first intermediate in the aqueous cleavage of the Al-O bond of [Al(OH)3-OSi(OH)3]⁻ (a cluster model of a silicate of Al) by HF, 3 further explicit waters, etchant at 1 mol/L, a path on which the metal first binds the new group; at this point: with the bond whole and a new group other than water on the metal by B3LYP-D4/C-PCM -> aluminum–oxygen separation along the bond to the leaving group 1.740 Å, Al-F bond length (entering group) 1.714 Å, ∠(new bond, bond to LG) 110 degrees
monoclinic ZrO2 (P21/c), hydrogen interstitial defect adjacent to a tantalum substitutional on zirconium, charge 0, C1 symmetry, local vibrational mode: the 3rd highest of 3 by r2SCAN -> fraction of the mode's kinetic energy localized on the defect's H atom 0.90, mode KE fraction on one nearby O 0.06
amorphous AlOF (a-AlOF), reaction Al* + 3 F* + 3 SiCl4(g) → Al vacancy + AlCl3(g) + 3 SiFCl3(g) at a top Al atom (originally bonded to 4 F and 2 O), in a rebuilt form of the surface, 1.39 nm² cell by RPBE//r2SCAN+rVV10 (remark: r2SCAN+rVV10 missed its lab check on which materials etch; one site of one small amorphous model) -> ΔE_overall per atom removed 2.27 eV
HfO2 (Pca21), interstitial O, charge -1, spin 1/2, about C1 symmetry, nucleus: Hf with 8 O at 2.05 to 2.32 Å, 4.31 Å from the atom with the most spin by r2SCAN on HSE06 geometries (remark: this charge is never the stable one; the electron may be partly the host's own) -> net spin within the atom's Voronoi cell 0.019 electrons
elementary step CHC* + * → CH* + C* on W(110) by harmonic transition-state theory on r2SCAN+rVV10//rev-vdW-DF2 (remark: the same calculation in rev-vdW-DF2 missed its lab check on barriers) -> log10 k_fwd (s⁻¹) at 200 °C -0.7, log10 k_fwd (s⁻¹) at 300 °C 1.8, log10 k_fwd (s⁻¹) at 400 °C 3.5, log10(k_rev/s⁻¹) at 300 °C, per site at unit coverages -0.8
loss of Cl⁻ from gaseous Mg(SiH3)Cl⁻ to give Mg(SiH3) by ωB97M-V//ωB97X-D3(BJ) (remark: not checked against measurements) -> D(0 K) 2.06 eV
gas-phase reaction CH3CCC(CH3)O → CH3C(O)CCCH2 + H by ωB97M(2)//PBE0-D3(BJ) (remark: not checked against measurements) -> ΔH_rxn at 298 K 382.0 kJ/mol
Br loss from SiH2Br2* to give SiH2Br* and Br* on the Si-terminated (10-11) facet of hexagonal-phase MoSi2 by optB88-vdW//rev-vdW-DF2 (remark: the same calculation in rev-vdW-DF2 missed its lab check; the saddle is mainly another motion than the bond's breaking; further bonds break past the saddle) -> forward activation barrier from the adsorbed reactant 0.28 eV, apparent activation energy relative to the gas-phase reactant -0.31 eV
Si(100)-(2×1), with one H on each dimer atom, reaction Si-H* + ZrCp(NMe2)3 → Si-Zr(C5H5)(NMe2)2* + HNMe2 (ligand exchange on a hydrogen-ended surface), 1.18 nm² cell by transition-state theory on rev-vdW-DF2//r2SCAN+rVV10 (remark: not checked against measurements; a lower path may exist) -> log10[k(100 °C)/s⁻¹], starting from the adsorbed state 5.3, log10[k(200 °C)/s⁻¹], starting from the adsorbed state 6.8, log10[k(300 °C)/s⁻¹], starting from the adsorbed state 7.8, log10[k(400 °C)/s⁻¹], starting from the adsorbed state 8.5
5-layer stack of WS2 in AbA BaB CbC BcB CbC stacking, sites lettered from the bottom, anions in capitals by HSE06 on r2SCAN+rVV10 geometries (remark: not checked against measurements) -> electrostatic potential offset of layer 2 relative to layer 1 (averaged over each layer's atoms, layers labelled from the bottom) 6.8 mV, electrostatic potential offset of layer 3 relative to layer 2 (averaged over each layer's atoms, layers labelled from the bottom) 49.7 mV, electrostatic potential offset of layer 4 relative to layer 3 (averaged over each layer's atoms, layers labelled from the bottom) -0.4 mV, electrostatic potential offset of layer 5 relative to layer 4 (averaged over each layer's atoms, layers labelled from the bottom) -6.3 mV
gaseous Me2S2, name: dimethyl disulfide by binary-encounter-Bethe (BEB) theory on Hartree-Fock orbitals with an ωB97M-V threshold -> maximum total electron ionization cross section σ_max 13.1 Å²
amorphous InGaZnO4 of low density (5.24 g/cm³), O atom (bonded to 2 In, 1 Ga and 1 Zn; 3.59 Å from the defect) at interstitial H (charge -1; as a hydroxyl; nearest metals Ga at 2.6 Å, In at 2.7 Å, In at 2.7 Å, In at 2.9 Å and Zn at 3.0 Å) by r2SCAN (remark: not checked against measurements; a learned potential made the glass; metals trap two of the electrons, and in HSE06 such forms are almost never as stable as charge +1; includes a lasting rearrangement of the glass; without the cell's charged background, about 0.2 eV higher per unit of positive charge; with the core hole its sign may differ) -> initial-state O 1s core-level binding energy shift relative to the O average in the defect-free film 0.13 eV, initial-state chemical shift of the O 1s XPS binding energy from the same atom's defect-free value -0.04 eV
dissociative electron ionisation of an isolated CoCl2Br molecule into CoClBr⁺, atomic chlorine and 2 outgoing electrons by ωB97M-V//ωB97X-D3(BJ) (remark: not checked against measurements) -> thermochemical threshold Eth(0 K) 12.24 eV
oxidation of the Si–Si bond in the silicon cluster model SiF3-SiH3 by HO2⁻ in aqueous solution, 3 further explicit waters, etchant at 1 mol/L, multistep oxidation by ωB97M-V/SMD//B3LYP-D4 (remark: this method missed its lab check) -> G(reactant complex) − G(separated reactants) at 25 °C 14.8 kJ/mol, Gibbs free energy of the first intermediate (adduct) relative to the separated reactants at 25 °C 13.8 kJ/mol, second-intermediate free energy referenced to the free reactants (adduct, 25 °C) -65.2 kJ/mol, relative Gibbs energy of transition state 3 (Si-O formation and 3 H transfers, separated reactants = 0, 25 °C) 1.0 kJ/mol, Gibbs energy of the third reaction intermediate (adduct) minus the summed Gibbs energies of the individual reactants at 25 °C -36.7 kJ/mol, relative Gibbs energy of intermediate 4 (adduct, 25 °C, separated reactants taken as zero) -57.1 kJ/mol
Mo-for-Ru substitution in amorphous Ru70Ta30, mean over sites by r2SCAN (remark: not checked against measurements; a learned potential made the glass; some hops differ from the host atom's; sites were chosen for an easy hop of the host's atom) -> energy gained on bringing a Ru vacancy from far away to a neighbouring site 0.15 eV
Cl⁺ fragment ion production via e⁻ + MoH2Cl → MoH2 + Cl⁺ + 2e⁻ in the gas phase by B2GP-PLYP-D3(BJ)//ωB97X-D3(BJ) (remark: not checked against measurements) -> thermochemical threshold Eth(0 K) 16.86 eV
elementary step CH2CH* + * → CH2C* + H* on Ir(111) by r2SCAN+rVV10//rev-vdW-DF2 (remark: not checked against measurements) -> reaction energy for separately adsorbed reactants and products -0.60 eV
Ag substituting for one Si atom in the top layer of the Ni/Si-terminated NiSi(111) surface, axes b < a < c by rev-vdW-DF2 -> height h of Ag above the top atoms of the bare surface 0.39 Å, off-centre displacement of the silver atom 0.51 Å, nearest-neighbor Ag–Ni distance 2.59 Å, nearest-neighbor Ag–Si distance 2.80 Å, atoms-in-molecules (AIM) charge of silver 0.02 e, largest atomic displacement in the host lattice 0.20 Å
Re-substituted 2H-MoSe2 (P63/mmc, 3.12% of Mo replaced, N_Re = 5.0×10²⁰ cm⁻³), bulk layered crystal, periodic array of neutral dopants, at the undoped r2SCAN+rVV10 lattice, no spin-orbit coupling by LAK on r2SCAN+rVV10 geometries (remark: not checked against measurements) -> energy of the conduction valley at 0.25 of the way from K to H relative to the band edge (undoped host) 0.172 eV, depth of the valence valley at K below the valence band edge (undoped host) 0.315 eV, change on doping in the depth of the valence valley at K below the valence band edge -0.006 eV
gas-phase dissociative electron attachment e⁻ + Si(CH2SiMe3)Cl3 → SiCl3⁻ + CH2SiMe3 by ωB97M-V//ωB97X-D3(BJ) (remark: not checked against measurements) -> thermochemical threshold Eth(0 K) 1.12 eV
the reactant complex of the gas-phase ligand exchange IrF6 + SiH2Cl2 → IrClF5 + SiH2ClF, quartet by PBE0-D3(BJ)//ωB97X-D3(BJ) (remark: not checked against measurements; strong spin-orbit coupling is left out) -> relative enthalpy ΔH at 298 K (isolated reactants taken as zero) 48.7 kJ/mol
single oxygen vacancy co-decorated with H and F near the amorphous SiO2/amorphous InGaZnO4 heterointerface, 1.3 Å into the amorphous InGaZnO4 from interface 1 by HSE06 (remark: one site in one model; a lower structure may be missing; not checked against measurements) -> reaction energy for passivation with H2 and F2 molecules as sources and sinks of atoms (negative if exothermic), EF at mid-gap of amorphous InGaZnO4 -4.85 eV, passivation reaction energy (negative if exothermic) from HF (Fermi level at mid-gap of amorphous InGaZnO4) -1.95 eV
wurtzite GaN (P63mc), interstitial Ni, charge +1, spin 1/2, about Cs symmetry, nucleus: Ga with 4 N at 1.90 to 2.10 Å and 1 Ni at 2.31 Å, 2.31 Å from the atom with the most spin, mean of 2 alike by HSE06 (remark: the isotropic part lacks core polarization) -> ⁶⁹Ga isotropic hyperfine coupling -33.9 MHz, ⁶⁹Ga anisotropic hyperfine parameter b (A∥ = a + 2b) 2.95 MHz
a-Al2O3 (7.2 OH/nm²), reaction O-H* + MoCl5 → O-MoCl4* + HCl at a full inhibitor layer of aniline (bound by aniline + OH* → C6H6N* + H2O; 4.5 per nm²), less one molecule per cell,, 1.11 nm² cell by rev-vdW-DF2//r2SCAN+rVV10 (remark: not checked against measurements; a surface atom is drawn up, over an unknown barrier; an unconfirmed saddle; one patch of a glass that a learned potential made; the slab has a lower form) -> ETS − E(separated reactants) 1.35 eV, transition-state energy relative to the adsorbed state 1.97 eV, TS energy on the inhibited surface relative to that on the uninhibited surface, each at its best site 2.36 eV